Calculated properties

compound, symmetry, system, functional, remark, result
AlAg3, -, "(11-20)-oriented film, about 9 Å thick, with magnesium in place of the outermost silver", DFT-r2SCAN, doubtful, density of states within about 0.2 eV of the Fermi level 0.217 states/eV per atom
Al2GaIn3N6, C2, "(100)-oriented surface, film thickness 14.9 Å", r2SCAN+D3(BJ), -, calculated smallest direct gap 1.298 eV
GaAlCoIr2HfTi2, I212121, -, DFT-PBEsol, -, volume 15 Å³ per atom
Y3MoO6, R-3, "V substituting for Mo (site 2 of 2), 1 in 4", r2SCAN+D3(BJ)-ATM, -, net spin moment of the cell 11 μB; largest spin moment on one atom 1.981 μB
beta-FeSO4, -, "Li dopant on a Fe site (LiFe), 1/8 substitution", DFT-PBEsol, -, net spin moment of the cell 29 μB; largest spin moment on one atom 3.539 μB
Au6Zn8Sn, R-3, "neutral Sn interstitial, 30-atom cell", DFT-PBEsol, -, largest shift of a host atom 2.364 Å
Mg2La3Sr, P4/mmm, -, PET-OMat-S (machine-learned potential), -, volume 36 Å³ per atom
Zn4CdSe2Te3, R3m, "(11-20)-oriented surface, film thickness 6.3 Å", DFT (LDA), doubtful: it includes the strain energy of another functional's geometry, surface energy 0.4 J/m²